Computed values

a shorted capacitor of wurtzite Al0.86B0.14N (0001) between Mo-ended MoN(0001) electrodes, 8 cation planes thick, ordered alloy with zigzag chains of the rarer cation, NiAs-type MoN strained to fit the film, single domain by r2SCAN+rVV10 (remark: not checked against measurements; the electrode is strained by up to 6.4%; an interface reacted) => normal component of the electric field within the film (negative if directed against the polarisation) 1.1 MV/cm